First-principles data

With B3LYP-D4/C-PCM with 12 explicit outer waters, we obtain for aqueous [MoO2(C6H4O2)(C6H5O2)(H2O)]⁻ (octahedral, singlet, ligand bound by 3 phenolic O, protonated at phenolic O; ligand, in any protonation state: catecholate) a mean bond length from Mo to the ligand's phenolic O of 2.008 Å, a mean bond length from Mo to oxo of 1.728 Å, a mean bond length from Mo to water of 2.389 Å, a number of hydrogen bonds donated to the outer waters of 2 and a number of hydrogen bonds accepted from the outer waters of 6.